DFT results

## CO-precovered Ir(111) (3.9 CO per nm²) with adsorbed CH3O, 1.03 nm² of surface per periodic cell
rev-vdW-DF2 results
minimum adsorbate–surface O–Ir distance: 2.15 Å
longest C-H bond length in the adsorbate: 1.11 Å
intramolecular C–O bond length of the adsorbed species: 1.44 Å